Within PBE+D3(BJ), WMo3S8 (P-6m2) (-1% biaxial strain in the (0001) plane) is found to have a volume of 17.0 A^3/atom.
Li2La2Ti3O10 (I4/mmm) (at 8 GPa) was studied in PBEsol, where its volume equals 10.6 A^3/atom.
cubic Hf4NiCo3 (Im-3m, #229) was studied in PBE, where its volume equals 15.9 A^3/atom.
trigonal SnCd2ZnO5 (P3m1, #156) was studied in rev-vdW-DF2, where its volume equals 13.0 A^3/atom.
orthorhombic WTiSi4 (F222, #22) was studied in optB86b-vdW, where its volume equals 13.8 A^3/atom.
Ga2NP (P-4m2) was studied in r²SCAN, where its volume equals 15.4 A^3/atom.
Within PET-MAD-S 1.6 (machine-learned potential), orthorhombic ZnGeCS (Pmm2, #25) is found to have a volume of 15.5 A^3/atom.
tetragonal AlNaTe2 (I4/mcm, #140) (under uniaxial strain of +4.5% in the [100] direction) was studied in PBE, where its volume equals 30.2 A^3/atom.
rhombohedral CsKH6SnO6 (R3, #146) (ε_biax = +1% in the (0001) plane) was studied in MACE-MPA-0 (machine-learned potential), where its volume equals 12.6 A^3/atom.
orthorhombic Al2Co4NbTi (Pmm2, #25) (under uniaxial strain of -2% in the [001] direction) was studied in PET-OMat-S (machine-learned potential), where its volume equals 13.0 A^3/atom.
Within optB88-vdW, tetragonal NiCo2Ru (P4/mmm, #123) is found to have a volume of 11.6 A^3/atom.
monoclinic ZnCdCl2Br2 (Cm, #8) (ε_biax = +2% in the (100) plane) was studied in PET-MAD-S 1.6+D3(BJ) (machine-learned potential), where its volume equals 25.6 A^3/atom.